Calculated properties

When KCr2SbO6 [P6322] is calculated with r²SCAN, the maximum local magnetic moment is 2.43 μ_B, the magnetisation μ$_{0M}$ is 0.00 T and the energy of the lowest non-ferromagnetic order relative to the ferromagnetic state is -1 meV per magnetic atom.